Calculated properties

According to DFT (LDA), BaSrIrO4 (#63) (remark: doubtful: it includes the strain energy of another functional's geometry) has an energy relative to the composition-weighted average of Ba2IrO4 and Sr2IrO4 in their I4/mmm forms of 12.47 meV atom⁻¹.